Computed values

[r²SCAN+SOC] Ta₁₁Ru (Immm): density of states within about 0.4 eV of the Fermi level = 1.031 states/eV per atom
[PET-OMAD-S (machine-learned potential)] ZrCo₂Zn (P4/mmm), Hg at the Zn position (Hg_Zn), 1 in 8: substitution energy = 0.7 eV
[LDA] RbO8 (P4/mmm): density of states within about 0.4 eV of the Fermi level = 0.401 states/eV per atom
[LDA] Ru₂AuAl₃ (P4/mmm), (110) surface plane, 4.3 Å film: density of states within about 0.2 eV of the Fermi level = 0.884 states/eV per atom
[r2SCAN] Co₂PdAl₃ (P4/mmm), (110) surface plane, 4.0 Å film: surface energy = 1.9 J/m2
[r2SCAN] ZrTi3Co4Ge4 (Cm): density = 7.358 g/cm³, mean distance to the nearest neighbour = 2.418 Å, lattice constant a = 14.20 Å, lattice constant b = 3.995 Å, lattice constant c = 6.931 Å, β of the conventional cell = 119.1 °
[PBEsol] Ba₅Ca, (101̄0) surface slab, about 13 Å thick ({11-20} on the underlying hexagonal axes) (remark: doubtful: the cells may differ in a second way, such as a distortion that only some of them made, so their differences needn't come from the stated change): work function = 2.4 eV
[HISS] MgIn3Sn2 (Cmmm): calculated band gap = 0.0 eV
[PBEsol] YWO₄ (Cmmm), neutral vacancy on the O sublattice (V_O) (4-fold site), 24-atom cell (remark: doubtful: the cell isn't fully relaxed): density of states within about 0.4 eV of the Fermi level = 0.204 states/eV per atom
[WC] Co₂PtNi₄ (Imm2), (100) surface plane, 6.3 Å film (remark: doubtful: it includes the strain energy of another functional's geometry): surface energy = 2.8 J/m2
[PBEsol+DMFT] SrRu₂Ge₂ (Fddd), (001) surface plane, 9.7 Å film: largest lasting moment of a d shell in the paramagnet = 0.442 μB, largest instantaneous moment of a d shell = 1.510 μB, mass enhancement of the quasiparticles = 1.383
[r²SCAN+rVV10] Ba2MnB2O6 (C2/m), (010) surface, 8.0 Å film (remark: not the ground state): electron affinity = 2.0 eV
[r2SCAN] NiPd₃Au₃Al (C2/c) (remark: doubtful: the average over energy may be far from the value at the Fermi level itself, and can even change the other way): density of states within about 0.4 eV of the Fermi level = 0.482 states/eV per atom
[optB88-vdW] La3Pd2CuAl3 (P31m), Zr substituting for La, 1 in 9: density of states within about 0.4 eV of the Fermi level = 0.562 states/eV per atom
[HSE06] Ti₂FePt (P4/mmm), (110) surface plane, 6.0 Å film (remark: doubtful: it includes the strain energy of another functional's geometry): surface energy = 2.4 J/m2
[OFR2] Ga₃AlBAs₅ (Imm2): mean electron mass = 0.10 m_e
[SG4] half-Heusler YbPtSb, neutral N interstitial (Nᵢ), 24-atom cell, from the pure elements (remark: doubtful: it includes the strain energy of another functional's geometry): defect formation energy = 1.4 eV
[PBEsol] B₂CS (I4̄2d): elastic Debye temperature = 1323 K
[HSE06] rock-salt InTe, Be at the In position (Be_In), 1 in 16: substitution energy = 0.8 eV
[r²SCAN+D4] BaZnCl₄ (Pbcn), neutral vacancy on the Ba sublattice (V_Ba), 24-atom cell, from the pure elements (remark: doubtful: it includes the strain energy of another functional's geometry): defect formation energy = 11.3 eV
[PBEsol] Zr₂Ru₃PdSi₃ (Amm2), neutral vacancy on the Ru sublattice (V_Ru) (site 2 of 2), 36-atom cell: density of states within about 0.4 eV of the Fermi level = 0.537 states/eV per atom
[PET-OMat-S (machine-learned potential)] CuAg₃Si₂Se₆ (P1): bulk modulus = 49 GPa
[PBEsol] YZrPSe (R3m), (112̄0) surface plane, 3.8 Å film: surface energy = 1.3 J/m2
[r2SCAN] trigonal Cs₃Bi₂Br₉, Te at the Br position (Te_Br) (next to 2 Bi), 1 in 18: net spin moment of the cell = 1 μB, largest spin moment on one atom = 0.461 μB
[r2SCAN] Ir₂NiGa (Fm3̄m), Mn at the Ir position (Mn_Ir), 1 in 16: density of states within about 0.4 eV of the Fermi level = 0.512 states/eV per atom, spin polarisation near the Fermi level = -34.59 %, net spin moment of the cell = 17.41 μB, largest spin moment on one atom = 3.703 μB
[r²SCAN+rVV10] Sc3Co2In4 (P-6), Mn substituting for Co (6-fold site), 1 in 6: density of states within about 0.4 eV of the Fermi level = 0.453 states/eV per atom, spin polarisation near the Fermi level = -22.75 %, net spin moment of the cell = 6.356 μB, largest spin moment on one atom = 3.973 μB
[LDA] Rb₂ReI₆ (Fm3̄m), (111) surface plane, 13.0 Å film (remark: not the ground state): net moment = 0.3 μB/atom
[r²SCAN+rVV10] Ti₈Al₃ (C2/m), neutral vacancy on the Ti sublattice (V_Ti) (site 1 of 4), 33-atom cell: density of states within about 0.4 eV of the Fermi level = 1.004 states/eV per atom
[HSE06+D3(BJ)] O1-NiO₂ (P3̄m1), Sn at the Ni position (Sn_Ni), 1 in 9: calculated widest gap near the Fermi level = 2.386 eV, calculated gap between filled and empty levels = 2.386 eV
[HSE12s] Rh₅AgIn₄ (P4/mmm), (101) surface plane, 9.4 Å film (remark: doubtful: it includes the strain energy of another functional's geometry): surface energy = 1.9 J/m2
[r2SCAN] Zr₃Ir₄ (R3̄), Au at the Ir position (Au_Ir) (14-fold site), 1 in 16: density of states within about 0.4 eV of the Fermi level = 0.542 states/eV per atom
[r2SCAN] Mn₂CoAl (F4̄3m), Hf at the Mn position (Hf_Mn) (next to 4 Co and 4 Mn), 1 in 16: net spin moment of the cell = 61 μB, largest spin moment on one atom = 3.734 μB